Simulation summary

Zn2WO4 (C2/c), (0 0 1) surface, thickness t = 10.8 Å / HISS (remark: doubtful: the cells may differ in a second way, such as a distortion that only some of them made, so their differences needn't come from the stated change) / ionization potential (IP): 5.58 eV
Fe3Co3Ga2 (Pmmm), iron-site platinum (next to 4 Fe and 4 Ga), 16.7% Pt substitution / PBEsol+DMFT / largest lasting magnetic moment of any d shell in the paramagnetic regime: 2.536 μ_B / largest unscreened (instantaneous) d-shell local moment: 2.749 μ_B
VGe2O6 (C2/c) / r2SCAN meta-GGA / ΔE_f: -1.99 eV atom⁻¹
HgGa4Sb4Se (Cm), antimony-site sulfur (site 4 of 4), 1 out of 12 / DFT (PBEsol) (remark: doubtful) / substitutional energy: 0.04 eV
WC-type NbN (P-6m2), niobium-site scandium, 1 out of 18 / DFT (PBEsol) / substitutional energy: -0.13 eV
BaInSb (Pnma), (0 0 1) surface, thickness t = 9.9 Å / DFT (PBEsol) / E_surf: 0.51 J m-2
Cs4F3Br (Pmmm) / PET-MAD-S 1.6 (machine-learned potential) / volume: 33.3 Å3/atom
Na2InRhO4 (P2/m), Ca substituting for Na (site 1 of 2), 1 in 8 / HSE06 hybrid DFT (remark: doubtful: it includes the strain energy of another functional's geometry) / substitutional energy: -1.29 eV
LiCaN (P42/mmc), neutral interstitial hydrogen, cell size N_atoms = 24 / DFT (PBEsol) / calculated maximum gap around the Fermi energy: 1.044 eV / calculated gap between the highest occupied and lowest unoccupied levels: 0.000 eV
Ta2W (P-3m1), (0001) surface, thickness t = 8.5 Å / HSE06 hybrid DFT (remark: doubtful: it includes the strain energy of another functional's geometry) / E_surf: 3.11 J m-2
Ru5Pt4 (I4/mmm) / DFT (PBEsol) / mean density of states in a window of roughly ±0.2 eV centred on E_F: 0.875 states/eV per atom / Hill-averaged shear modulus G_H: 180.0 GPa / VRH Young's modulus: 453.9 GPa / C11: 562.3 GPa / C12: 169.3 GPa / C13: 218.9 GPa
ZrS3 (P21/m), zirconium-site bismuth, 1 out of 8 / rVV10 / net spin magnetisation per cell: 1 μ_B / highest spin moment of any atom: 0.120 μ_B
ordered Mg0.625Cd0.375S (P-4), neutral magnesium on the cadmium site (site 2 of 2), cell size N_atoms = 32 / PBE0 / calculated maximum gap around the Fermi energy: 4.263 eV / calculated gap between the highest occupied and lowest unoccupied levels: 4.263 eV
InAl2BP4 (Amm2), boron-site germanium, 1 out of 4 / DFT (PBEsol) / substitutional energy: -0.93 eV
CuAs2Se (P3m1), 2D sheet, 1-layer slab / r2SCAN+D3(BJ) / cleavage energy E_cl: 0.82 J m-2
AlPS3Se (P1) / WC / calculated band-gap energy: 1.93 eV
ordered In0.5Al0.5P0.5Sb0.5 (Cm) / r2SCAN meta-GGA / ΔE_f: -0.30 eV atom⁻¹
In3Au2P5 (C2/m) / DFT (PBEsol) / mean density of states in a window of roughly ±0.4 eV centred on E_F: 0.449 states/eV per atom
MgNi3 (P-4m2), neutral nickel monovacancy (12-fold site), cell size N_atoms = 24 / DFT (PBEsol) / mean density of states in a window of roughly ±0.4 eV centred on E_F: 1.237 states/eV per atom
Sn3Ge4 (P-1) / r2SCAN+SOC / mean density of states in a window of roughly ±0.4 eV centred on E_F: 0.052 states/eV per atom
Zr2IrZn (P21/m) / SG4 (remark: doubtful: it includes the strain energy of another functional's geometry) / ΔE_f: -0.60 eV atom⁻¹
Mg7Sc (Fm-3m) / DFT (PBEsol) / mean density of states in a window of roughly ±0.4 eV centred on E_F: 0.741 states/eV per atom
BaRh2Zn (R-3m) / r2SCAN meta-GGA / a-axis length: 4.450 Å / c: 16.46 Å
HfTa5Mo4 (P4/mmm) / MS-B86bl / calculated band-gap energy: 0.00 eV